SrCaGa2 (space group Amm2), (110) surface, 9.1 Å film | HSE12 | density of states within about 0.2 eV of the Fermi energy: 0.383 states/eV per atom
KGeH3 (space group Pm), Sb substituting for Ge, 1 in 6 | DFT (r2SCAN) | net spin magnetic moment per cell: 1 μB | largest atomic spin magnetic moment: 0.109 μB
La2FeRhSi4 (space group Pm) | MACE-MPA-0 (machine-learned potential) | cell volume per atom: 18.6 Å3/atom
CdI2-type SiS2 (space group P-3m1), V substituting for Si, 1 in 9 | DFT (r2SCAN) | net spin magnetic moment per cell: 1 μB | largest atomic spin magnetic moment: 1.122 μB
Ta2GaC MAX phase (space group P63/mmc), Y-for-Ta substitution, 1 of 16 replaced | DFT-PBEsol | density of states within about 0.4 eV of the Fermi energy: 0.350 states/eV per atom
rhombohedral germanium phosphide (space group R3m), two-dimensional crystal, number of layers: 1 | r2SCAN+D3(BJ) | formation energy per atom: 0.04 eV/atom
TaRuO4 (space group I41md), (110) surface, 4.8 Å film | hybrid DFT (HSE06) | net spin moment: 0.17 μB per atom
(110)-oriented cubic TaPtCuZn surface (space group F-43m), 17.4 Å thick | OFR2 (remark: doubtful: it includes the strain energy of another functional's geometry) | surface energy: 2.02 J/m2
trigonal AlIn2B3P3Sb3 (space group P31m) | PET-OMAD-S (machine-learned potential) | polycrystalline P-wave velocity: 5.271 km s⁻¹ | polycrystalline shear wave velocity: 3.020 km s⁻¹ | θD from the mean sound velocity: 364.3 K
(110)-oriented tetragonal InGaAsSb surface (space group P4mm), 16.1 Å thick | hybrid DFT (HSE06) | work function φ: 4.30 eV
monoclinic MgPb2Sn3Te6 (space group C2/m) | hybrid DFT (HSE06) (remark: doubtful: it includes the strain energy of another functional's geometry) | formation energy per atom: -0.43 eV/atom
monoclinic PtS2O8 (space group C2/m), neutral interstitial Cu atom, 33 atoms/cell | HSE06+D3(BJ) | computed widest band gap in the vicinity of the Fermi level: 2.570 eV | computed gap between the highest occupied and lowest unoccupied levels: 2.570 eV | net spin magnetic moment per cell: 1 μB | largest atomic spin magnetic moment: 0.685 μB
(100)-oriented monoclinic gallium diiodide surface (space group C2), 20.6 Å thick | hybrid DFT (HSE06) | mean NN distance: 2.659 angstrom | separation of the film's two opposite outermost atomic planes: 20.80 angstrom | shortest interatomic contact: 2.508 angstrom
gahnite (zinc aluminate), Mo-for-Al substitution, 1 of 8 replaced | DFT (r2SCAN) | substitution energy E_sub: 4.86 eV
B2S2O9, neutral O vacancy (site 5 of 5) in a sheet, 52 atoms/cell | DFT-PBEsol (remark: doubtful) | CBM depth below vacuum: 2.77 eV
(100)-oriented tetragonal Ge3Si2C surface (space group I-4m2), H-capped slab of thickness 7.4 Å | vdW-DF3-opt2 | computed smallest valence-to-conduction band gap at the same k-point: 0.383 eV